Simulation summary

With hybrid DFT (HSE06), we obtain for the Ba<sub>2</sub>Cu<sub>2</sub>O<sub>3</sub>(100) surface in C2/m, No. 12 (19.4 Å thick layer) a mean distance to the closest neighbouring atom of 1.987 Å, a slab thickness between the outermost nuclei of 16.94 Å and a shortest interatomic distance d<sub>min</sub> of 1.768 Å.

Calculations on the UCrO<sub>4</sub>(001) surface in P2<sub>1</sub>/c, No. 14 (5.3 Å thick layer) with DFT-PBEsol yield a mean distance to the closest neighbouring atom of 1.935 Å, a slab thickness between the outermost nuclei of 3.964 Å and a shortest interatomic distance d<sub>min</sub> of 1.873 Å.

With DFT (r2SCAN), we obtain for the (110) surface of ZnSiSb2 in I-42d (8.5 Å film) a mean distance to the closest neighbouring atom of 2.569 Å, a slab thickness between the outermost nuclei of 7.284 Å and a shortest interatomic distance d<sub>min</sub> of 2.486 Å.

Calculations on the YCoGa(10-10) surface in P-62m, No. 189 (6.0 Å thick layer) with DFT (r2SCAN) yield a mean distance to the closest neighbouring atom of 2.580 Å, a slab thickness between the outermost nuclei of 4.638 Å and a shortest interatomic distance d<sub>min</sub> of 2.484 Å.

With DFT (r2SCAN), we obtain for the Nb<sub>7</sub>Ir<sub>6</sub>(10-11) surface in R-3m, No. 166 (4.5 Å thick layer) a mean distance to the closest neighbouring atom of 2.576 Å, a slab thickness between the outermost nuclei of 3.695 Å and a shortest interatomic distance d<sub>min</sub> of 2.535 Å.

Calculations on a (001) slab of bismuth oxysulfide (Bi<sub>2</sub>O<sub>2</sub>S) in Pnnm, No. 58 (5.7 Å thick layer) with hybrid DFT (HSE06) yield a mean distance to the closest neighbouring atom of 2.234 Å, a slab thickness between the outermost nuclei of 4.194 Å and a shortest interatomic distance d<sub>min</sub> of 2.076 Å.

Calculations on the IrCo<sub>6</sub>Ni<sub>5</sub>(001) surface in Immm, No. 71 (15.7 Å thick layer) with DFT (r2SCAN) yield a mean distance to the closest neighbouring atom of 2.438 Å, a slab thickness between the outermost nuclei of 13.81 Å and a shortest interatomic distance d<sub>min</sub> of 2.407 Å.

With DFT (r2SCAN), we obtain for the (0001) surface of Pt2Te in P63/mmc (8.7 Å film) a mean distance to the closest neighbouring atom of 2.626 Å, a slab thickness between the outermost nuclei of 7.189 Å and a shortest interatomic distance d<sub>min</sub> of 2.603 Å.

Calculations on the (110) surface of Ti4RuAg in P4/mmm (4.2 Å film) with DFT (r2SCAN) yield a mean distance to the closest neighbouring atom of 2.577 Å, a slab thickness between the outermost nuclei of 2.003 Å and a shortest interatomic distance d<sub>min</sub> of 2.466 Å.

Calculations on the Ru<sub>3</sub>Co<sub>2</sub>Ni(11-20) surface in P3m1, No. 156 (6.6 Å thick layer) with DFT-PBEsol yield a mean distance to the closest neighbouring atom of 2.429 Å, a slab thickness between the outermost nuclei of 5.247 Å and a shortest interatomic distance d<sub>min</sub> of 2.321 Å.

Calculations on the ScTi<sub>2</sub>Fe<sub>3</sub>(101) surface in P4/mmm, No. 123 (11.2 Å thick layer) with DFT (r2SCAN) (remark: doubtful) yield a mean distance to the closest neighbouring atom of 2.500 Å, a slab thickness between the outermost nuclei of 10.62 Å and a shortest interatomic distance d<sub>min</sub> of 2.385 Å.

Calculations on the (10-11) surface of Fe5Al2 in R-3m (10.2 Å film) with DFT-PBEsol yield a mean distance to the closest neighbouring atom of 2.391 Å, a slab thickness between the outermost nuclei of 9.540 Å and a shortest interatomic distance d<sub>min</sub> of 2.356 Å.